Calculations on a (11-20)-oriented surface of Ag1 Ba1 Bi1 (P-6m2) (12.2 Å film) with DFT (PBEsol) yield a density of states within about 0.2 eV of the Fermi level of 0.170 states/eV per atom.
Calculations on a (010)-oriented surface of Au1 V1 (P21/m) (4.1 Å film) with DFT (r2SCAN) yield a density of states within about 0.2 eV of the Fermi level of 0.499 states/eV per atom.
Calculations on a (100)-oriented surface of As2 La1 Zn1 (P4/nmm) (8.1 Å film) with rev-vdW-DF2 yield a density of states within about 0.2 eV of the Fermi level of 0.191 states/eV per atom.
With HISS, we obtain for Ca1 Pt4 Sn2 Y1 (P-6m2) a density of states within about 0.2 eV of the Fermi level of 0.387 states/eV per atom.
With DFT (LDA), we obtain for the (110) surface of Rh4PtGa5 (P4/mmm) (6.2 Å film) a density of states within about 0.2 eV of the Fermi level of 0.516 states/eV per atom.
With DFT (PBEsol), we obtain for a (010)-oriented surface of Al2 Cu1 Mg1 Pd2 Y3 (Amm2) (6.2 Å film) a density of states within about 0.2 eV of the Fermi level of 0.742 states/eV per atom.
With DFT (r2SCAN), we obtain for a (100)-oriented surface of Mg1 Ni1 Rh2 (I-4m2) (5.6 Å film) (remark: doubtful) a density of states within about 0.2 eV of the Fermi level of 1.298 states/eV per atom.
With DFT (LDA), we obtain for a (111)-oriented film of Mn3 Sb1 (about 9 Å thick) a density of states within about 0.2 eV of the Fermi level of 1.271 states/eV per atom, a spin polarisation near the Fermi level of 7.04 % and a largest spin moment on one atom of 2.041 μB.
With WC, we obtain for the (010) surface of TiTaW2 (Imm2) (6.8 Å film) a density of states within about 0.2 eV of the Fermi level of 1.170 states/eV per atom.
With SOGGA, we obtain for a (11-20)-oriented surface of La1 Ru1 (P63/mmc) (9.7 Å film) (remark: doubtful) a density of states within about 0.2 eV of the Fermi level of 0.690 states/eV per atom.
Calculations on the (110) surface of TaMoNiAl (F-43m) (4.3 Å film) with hybrid DFT (HSE06) yield a density of states within about 0.2 eV of the Fermi level of 0.452 states/eV per atom.
Calculations on Al2 Mg1 Pd1 Pt2 Zr3 (Amm2) with DFT (PBEsol) yield a density of states within about 0.2 eV of the Fermi level of 0.554 states/eV per atom.